formula & space group & case & theory & remark & result & measured \\
\hline
Zr2CSi & Pmc21 & (010) surface, 15.1 Å film & optB86b-vdW & - & work function 4.06 eV & - \\
In6PAs3Sb2 & P3m1 & - & DFT-PBE & - & lattice constant a 4.438 Å; lattice constant c 21.82 Å & - \\
SnZrSr2O6 & I4/m & - & DFT-r2SCAN & - & formation energy -3.09 eV per atom & - \\
AuMn & Pm-3m & neutral Mn vacancy, 32-atom cell, Au-rich & SevenNet-l3i5 (machine-learned potential) & - & formation energy 0.84 eV & - \\
BaTiO3 & Amm2 & neutral Ti vacancy, 30-atom cell & DFT-PBEsol & - & mean outward shift of the defect site's first shell of neighbours 0.195 Å; largest shift of a host atom 0.304 Å & - \\
CsCl-type AlRu & - & neutral nitrogen interstitial defect (N_i), simulation box of 32 atoms & DFT-r2SCAN & - & largest shift of a host atom 0.329 Å & - \\
MoGe & P6/mmm & (10-10) surface, 10.9 Å film & DFT (LDA) & - & work function 4.54 eV & - \\
ordered Hf0.5Ti0.5O2 & P21 & (100) face, d_slab = 14.8 Å & WC & - & electron affinity 4.98 eV & - \\
Ni2CoFe4 & R-3m & - & MEAM (force field) & - & lowest optical phonon at the zone centre (negative if imaginary) 136.1 cm⁻¹ & - \\
ZrTiO4 & I-4m2 & - & DFT-PBEsol & doubtful & lattice constant a 3.887 Å; lattice constant c 10.14 Å & - \\
MoTe2 & P21/m & - & PBE+D3(BJ) & - & mean spacing of the layers 6.622 Å & - \\
AuAl & P21/m & (010) surface, 7.0 Å film & DFT-PBE & - & work function 4.22 eV & - \\
TeSe2 & P43212 & neutral tellurium vacancy (V_Te), supercell of 24 atoms, under selenium-rich conditions & DFT-r2SCAN & doubtful: it includes the strain energy of another functional's geometry & formation energy 0.64 eV & - \\
Al4BAs5 & Cm & neutral aluminum vacancy (V_Al) (site 4 of 4), 30-atom simulation cell, with respect to the elemental phases & DFT-PBE & - & formation energy 3.41 eV & - \\
wurtzite MgO & - & - & TPSS & - & calculated widest gap near the Fermi level 3.533 eV; calculated gap between filled and empty levels 3.533 eV & MgO (Fm-3m): band gap = 7.7 eV (direct, optical) \\
fcc Cu & - & (111) face, d_slab = 10.3 Å & DFT (LDA) & doubtful: it includes the strain energy of another functional's geometry & surface energy 1.82 J/m² & Cu (Fm-3m): mean surface energy = 1.65 J/m² \\